With r2SCAN+rVV10, we obtain for layered hexagonal (held flat) AlN with Lu on 8.33% of the cation sites (clamped to the wurtzite phase's (0001) plane at -2% biaxial strain, one quasi-random Al44Lu4N48 cell) a CN_eff(Al) of 3.2, a mean Al bond length of 1.779 Å, a CN_eff(Lu) of 4.2, a mean Lu bond length of 2.067 Å, a CN_eff(N) of 3.1 and a mean N bond length of 1.785 Å.
Calculations on substitutional chlorine on the oxygen site in Dy2O3 (Ia-3) with DFT (r2SCAN) yield a no. of unpaired e⁻ (charge +1) of 0.0 and a no. of unpaired e⁻ (charge 0) of 1.